First-principles data

| Formula | Space group | Case | Functional | ⟨d(P–O)⟩ over 4 O neighbors of the defect P [Å] | Total spin moment m<sub>spin</sub> [μ_B] |
|---|---|---|---|---|---|
| alpha-quartz GeO2 | P3121 | Hf on Ge's site next to P on Ge's site, charge +1, C1 symmetry | r2SCAN | 1.538 | 0 |